Calculated properties

When ZrTi2Pt4Si4 in Imm2 is calculated with r²SCAN, the transverse speed of sound in a polycrystal is 2.878 km/s and the elastic Debye temperature is 383.4 K.
We ran PET-OMat-S (machine-learned potential) on a Ga-on-Zn substitution (site 3 of 3) in SrZn11 in I41/amd (1-in-22 replacement) and found that its substitution energy is 0.06 eV.
When a neutral Cl vacancy defect (site 2 of 3) in WCl4 in C2/m (40-atom supercell) is calculated with r²SCAN, the net spin moment of the cell is 1 μB and the largest spin moment on one atom is 0.499 μB.
When neutral antisite Rh on the Ge sublattice (5-fold site) in La2Rh4ZnGe3 in P-4m2 (30-atom supercell) is calculated with HSE, the density of states within about 0.4 eV of the Fermi level is 0.444 states/eV per atom.
We ran rMS-RPBEl on a neutral Nb-on-Ta antisite (site 1 of 2) in Ta2NbWSi8 in P2/m (24-atom cell, from the pure elements) (remark: doubtful: it includes the strain energy of another functional's geometry) and found that its formation energy is -0.20 eV.
When the (10-11) facet of La2Al2Se in R-3m (14.9 Å thick film) is calculated with r²SCAN, the work function is 2.67 eV.
When an As-on-Ge substitution (4-fold site) in Ca2CuZn4Ge3 in C222 (1-in-9 replacement) is calculated with vdW-DF3-opt1 (remark: doubtful: it includes the strain energy of another functional's geometry), the substitution energy is -0.04 eV.
When BaAlInPo4 in I222 is calculated with HSE, the theoretical band gap is 1.22 eV.